* orthorhombic Ta2Ru3Al3 [Pmmm]: DFT-PBE energy of formation -0.44 eV/atom
* trigonal ZrReS3Te [P3m1]: AM05 density of states within about 0.2 eV of the Fermi level 0.889 states/eV per atom
* ZrSiO4 [Cmmm]: DFT-PBEsol mean electron mass 0.57 m_e
* Sc2GaAlS6 [R3], -2% uniaxial strain along [0001]: DFT-PBEsol lattice constant a 6.328 Å, lattice constant c 16.45 Å, density 3.310 g/cm³, mean distance to the nearest neighbour 2.406 Å, shortest distance from Ga to its first shell of neighbours 2.378 Å, longest distance from Ga to its first shell of neighbours 2.606 Å